DFT results

Formula & Symmetry & Theory & Net magnetic moment [μB per atom] \\
\hline
Cs2RbNp2O7 & #4 & r2SCAN & 0.0 \\
NaV4O10 & P-1 & r²SCAN+U & 0.1 \\
RbCuUS3 & Cmcm & r2SCAN & 0.3 \\
Sr2Ni2Ge & #166 & r²SCAN+rVV10 & 0.0 \\
Rb4UPu3S8 & #166 & r²SCAN+rVV10 & 1.1 \\
Zr4PtGa & P4/mcc & r2SCAN & 0.0 \\
La2Y2Ge2N & #139 & r2SCAN & 0.0 \\
Cu3Ti3NbO12 & #148 & r2SCAN & 0.0 \\
FrMn(O2)Cl3 & #54 & r²SCAN+U+rVV10 & 0.0 \\
TiVPt2 & P4/mmm & r2SCAN & 0.2 \\
Ca6Al2O & #12 & r2SCAN & 0.0 \\
PuNI & #129 & r²SCAN+rVV10 & 1.3 \\